Compound  Case  Theory  Remark  (+2/+1) charge transition level above the VBM of 4H-SiC [eV]
O vacancy near the interface of SiO₂ on the (0001) and (000-1) faces of 4H-SiC  3.1 Å from interface 1 on the amorphous SiO₂ side, Si-face (0001) 4H-SiC/SiO₂ interface  TASK  one site in one model; a metastable level in HSE06; the same calculation in HSE06 missed its lab check  0.73